Computed values

trigonal ZnHgCdS3 (space group P3m1, no. 156) by MACE-MPA-0 (machine-learned potential) => G_Hill 17.96 GPa, Young's modulus (Voigt–Reuss–Hill average) 48.44 GPa, elastic tensor component C11 80.32 GPa, elastic tensor component C12 37.56 GPa, elastic tensor component C13 36.87 GPa, elastic tensor component C33 99.48 GPa
monoclinic InSeBr (space group P2_1/m, no. 11) by PET-OMat-S+D3(BJ) (machine-learned potential) => G_Hill 10.19 GPa, Young's modulus (Voigt–Reuss–Hill average) 26.91 GPa, relative total energy (P63mc phase taken as zero) 5.02 meV/atom, Hill-averaged Poisson ratio 0.321
cubic PtIr3Rh4Mn4Si4 (space group P-43m, no. 215) by MACE-MPA-0 (machine-learned potential) => G_Hill 22.80 GPa, Young's modulus (Voigt–Reuss–Hill average) 66.14 GPa, elastic tensor component C11 224.2 GPa, elastic tensor component C12 219.8 GPa, elastic tensor component C44 65.87 GPa, Hill-averaged Poisson ratio 0.450
InGa3Sb2As2 (space group R3m), at 8 GPa by PET-OMAD-S (machine-learned potential) => G_Hill 26.10 GPa, Young's modulus (Voigt–Reuss–Hill average) 71.32 GPa, elastic tensor component C11 130.0 GPa, elastic tensor component C12 70.07 GPa, elastic tensor component C13 62.85 GPa, elastic tensor component C33 148.3 GPa
CoNi12Ga3 (space group P4/mmm) by MACE-MPA-0 (machine-learned potential) => G_Hill 83.40 GPa, Young's modulus (Voigt–Reuss–Hill average) 217.2 GPa, elastic tensor component C11 247.9 GPa, elastic tensor component C12 149.5 GPa, elastic tensor component C13 149.5 GPa, elastic tensor component C33 250.9 GPa
tetragonal ZnIr2V (space group P4/mmm, no. 123) by MACE-MPA-0 (machine-learned potential) => G_Hill 91.83 GPa, Young's modulus (Voigt–Reuss–Hill average) 242.3 GPa, elastic tensor component C11 401.4 GPa, elastic tensor component C12 116.8 GPa, elastic tensor component C13 192.8 GPa, elastic tensor component C33 239.3 GPa
monoclinic In4Ca4AsP3 (space group Pm, no. 6) by PET-OMAD-S (machine-learned potential) => G_Hill 20.69 GPa, Young's modulus (Voigt–Reuss–Hill average) 54.14 GPa, Hill-averaged Poisson ratio 0.308, vL (polycrystal) 4.137 km s⁻¹, transverse elastic wave velocity in the polycrystal 2.179 km s⁻¹, Debye temperature ΘD from the average sound velocity 248.1 K
tetragonal Yb4SiSe3 (space group I4/mmm, no. 139) by PET-OMat-S (machine-learned potential) => G_Hill 43.72 GPa, Young's modulus (Voigt–Reuss–Hill average) 110.8 GPa, elastic tensor component C11 199.1 GPa, elastic tensor component C12 21.21 GPa, elastic tensor component C13 22.47 GPa, elastic tensor component C33 182.3 GPa
tetragonal MnFe6Ge (space group P4/mmm, no. 123) by PET-OMat-S (machine-learned potential) => G_Hill 67.85 GPa, Young's modulus (Voigt–Reuss–Hill average) 179.4 GPa, elastic tensor component C11 293.5 GPa, elastic tensor component C12 66.90 GPa, elastic tensor component C13 149.2 GPa, elastic tensor component C33 195.6 GPa
tetragonal Au2Pt9Cr (space group P4/mmm, no. 123) by MACE-MPA-0 (machine-learned potential) => G_Hill 60.24 GPa, Young's modulus (Voigt–Reuss–Hill average) 165.5 GPa, elastic tensor component C11 273.5 GPa, elastic tensor component C12 193.4 GPa, elastic tensor component C13 188.3 GPa, elastic tensor component C33 279.0 GPa
rhombohedral Al4Cu2Ti (space group R-3m, no. 166) by MACE-MPA-0 (machine-learned potential) => G_Hill 62.23 GPa, Young's modulus (Voigt–Reuss–Hill average) 157.9 GPa, elastic tensor component C11 194.8 GPa, elastic tensor component C12 73.59 GPa, elastic tensor component C13 74.83 GPa, elastic tensor component C33 188.0 GPa
In2Al3NP4 (space group R3m) by GFN1-xTB (tight binding) => G_Hill 26.40 GPa, Young's modulus (Voigt–Reuss–Hill average) 70.17 GPa, elastic tensor component C11 103.0 GPa, elastic tensor component C12 53.52 GPa, elastic tensor component C13 43.64 GPa, elastic tensor component C33 128.8 GPa